DFT results

Compound & Symmetry & System & Functional & Remark & Result \\
\hline
HCOO adsorbed on Mo(321) & - & slab cell with a surface area of 1.11 nm² & rev-vdW-DF2 & at best metastable in rev-vdW-DF2; a forced packing, past saturation & work function for an areal density of 13.5 adsorbates per nm² 5.91 eV; mean Bader charge per adsorbate at 13.5 per nm² -0.79 e \\
AlTi2N & P63/mmc & Mo interstitial (Mo_i) & r2SCAN & not checked against measurements; it pushes an atom of Al off its site & heat of solution of Mo from bulk molybdenum 3.18 eV \\
alpha-quartz silica & P3221 & substitutional P impurity at the O site (PO), total magnetic moment 1 μB for q = +2 and 2 μB for q = +1, metastable configuration at q = +1 & HSE06 & it has rearranged away from the named sites & configuration-coordinate difference ΔQ between the q = +2 and q = +1 equilibrium geometries 8.63 amu^½ Å; maximum ionic displacement between the +2 and +1 charge states 0.75 Å \\
wz-GaN with a cation-site Lu concentration of 8.33% & - & uniform switching path through layered-hexagonal, (0001) film, ε_biax = -3%, one quasirandom Ga44Lu4N48 cell & r2SCAN+rVV10 & - & average displacement of the anions with respect to the cations 1.383 Å; average dynamical charge per anion along the switching path -2.87 e \\